hydroxylated monoclinic HfO2(-111) surface (2.3 terminal OH/nm², 2.3 bridging OH/nm²), Br atom (in Br2HHfO; bonded to Hf, and to Hf of the surface) of the adsorbed product of the step O-HfBr3* + H2O → O-HfBr2(OH)* + HBr (earlier: HfBr4 binds at O-H and loses Br as HBr), θ = 0.76 nm⁻² by r2SCAN ΔSCF on r2SCAN+rVV10 geometries (remark: not checked against measurements; the product may have lower forms) → Br 3d5/2 BE shift (reference: Br attached to Hf in HfBr4 vapor) -2.28 eV, initial-state contribution to the Br 3d5/2 core-level shift relative to Br bonded to Hf in gas-phase HfBr4 -1.21 eV, final-state effect on the Br 3d5/2 core-electron binding energy shift from Br bonded to Hf in gaseous HfBr4 -1.07 eV